DFT results

Compound; Symmetry; Functional; Result
C11H9AgClN3S; P-1; r2SCAN+rVV10 shifted to the HSE06 gap; "RI at 589 nm (vibration direction 8° from b) 1.64; refractive index at 589 nm nearly parallel to a* 2.00; 589 nm refractive index for polarization 6° off the c-axis 2.20"
HfSn(PO4)2; C2/m; r2SCAN shifted to the HSE06 gap; "b-axis refractive index at 589 nm 1.82; principal refractive index at 589 nm (12° from a) 1.86; 589 nm refractive index for polarization 12° off the c-axis 1.90"
CsPbSbBr6; P312; r2SCAN+rVV10 shifted to the HSE06 gap; "n_⊥c (λ = 589 nm) 2.14; refractive index at 589 nm for light polarized along c 2.12"
Yb(NO3)3; P21/c; r2SCAN+rVV10 shifted to the HSE06 gap; "b-axis refractive index at 589 nm 1.63; 589 nm refractive index for polarization 43° off the c-axis 1.66; principal refractive index at 589 nm (46° from a) 1.77"
AuSb2F12; P-1; r2SCAN+rVV10 shifted to the HSE06 gap; "589 nm refractive index for polarization 33° off the c-axis 1.52; RI at 589 nm (vibration direction 41° from b) 1.58; RI at 589 nm (vibration direction 50° from b) 1.59"
KBe4P3; P4/mmm; r2SCAN shifted to the HSE06 gap; "n_⊥c (λ = 589 nm) 2.91; refractive index at 589 nm for light polarized along c 2.92"
YSiF7; P21/c; r2SCAN shifted to the HSE06 gap; "index of refraction at 589 nm for light polarized perpendicular to the ab-plane 1.43; b-axis refractive index at 589 nm 1.44; refractive index along the a axis at 589 nm 1.45"
BaMo2O5(SeO3)2; Cmc21; r2SCAN shifted to the HSE06 gap; "refractive index along the a axis at 589 nm 2.04; b-axis refractive index at 589 nm 2.03; refractive index at 589 nm for light polarized along c 2.08"
Pr5C2Br8; P-1; r2SCAN+rVV10 shifted to the HSE06 gap; "RI at 589 nm (vibration direction 37° from b) 0.87; principal refractive index at 589 nm (30° from a) 2.81; 589 nm refractive index for polarization 28° off the c-axis 2.97"
Sn2SF2; C2/m; r2SCAN+rVV10 shifted to the HSE06 gap; "principal refractive index at 589 nm (45° from a) 2.40; b-axis refractive index at 589 nm 2.71; 589 nm refractive index for polarization 44° off the c-axis 3.13"
Li2PbSiSeS3; Cm; r2SCAN shifted to the HSE06 gap; "b-axis refractive index at 589 nm 2.73; refractive index at 589 nm nearly parallel to a* 2.77; 589 nm refractive index for polarization 10° off the c-axis 2.92"
ErCrO4; I4122; r2SCAN+U shifted to the HSE06 gap; "n_⊥c (λ = 589 nm) 2.49; refractive index at 589 nm for light polarized along c 2.62"
K3MoF7; Cm; r2SCAN+U shifted to the HSE06 gap; "589 nm refractive index for polarization 18° off the c-axis 1.49; b-axis refractive index at 589 nm 1.49; principal refractive index at 589 nm (52° from a) 1.50"
CsK2UF6; R3; r2SCAN+U shifted to the HSE06 gap; "n_⊥c (λ = 589 nm) 1.52; refractive index at 589 nm for light polarized along c 1.50"
K2SrV3F12; C2/m; r2SCAN+U shifted to the HSE06 gap; "589 nm refractive index for polarization 49° off the c-axis 0.96; b-axis refractive index at 589 nm 1.29; principal refractive index at 589 nm (10° from a) 1.49"
BaMnS2; Pnma; r2SCAN+rVV10 shifted to the HSE06 gap; "refractive index along the a axis at 589 nm 2.41; b-axis refractive index at 589 nm 2.44; refractive index at 589 nm for light polarized along c 2.46"
Ba4NiTa10O30; C2; r2SCAN+U shifted to the HSE06 gap; "index of refraction for 589 nm light polarized perpendicular to the bc-plane 2.15; b-axis refractive index at 589 nm 2.17; refractive index at 589 nm for light polarized along c 2.20"
CaMg3Br8; R-3m; r2SCAN+rVV10 shifted to the HSE06 gap; "n_⊥c (λ = 589 nm) 1.87; refractive index at 589 nm for light polarized along c 1.84"
Sr2BiSbS5; Cmc21; r2SCAN+rVV10 shifted to the HSE06 gap; "refractive index along the a axis at 589 nm 3.82; b-axis refractive index at 589 nm 4.00; refractive index at 589 nm for light polarized along c 3.67"
SrFeRuO6; P312; r2SCAN+U shifted to the HSE06 gap; "n_⊥c (λ = 589 nm) 3.14; refractive index at 589 nm for light polarized along c 2.58"
K3Cu3Nb2Se8; C2/c; r2SCAN+rVV10 shifted to the HSE06 gap; "refractive index (589 nm, nearly ⊥ ab plane) 2.58; principal refractive index at 589 nm (8° from a) 2.76; b-axis refractive index at 589 nm 2.84"
MnPS3; C2/m; r2SCAN+rVV10 shifted to the HSE06 gap; "index of refraction at 589 nm for light polarized perpendicular to the ab-plane 2.31; b-axis refractive index at 589 nm 2.68; refractive index along the a axis at 589 nm 2.68"
PtRhSbO6; P-31c; r2SCAN shifted to the HSE06 gap; "n_⊥c (λ = 589 nm) 2.81; refractive index at 589 nm for light polarized along c 2.69"
Ba2(CN2)BrCl; Cm; r2SCAN+rVV10 shifted to the HSE06 gap; "b-axis refractive index at 589 nm 1.74; 589 nm refractive index for polarization 23° off the c-axis 1.74; principal refractive index at 589 nm (16° from a) 1.98"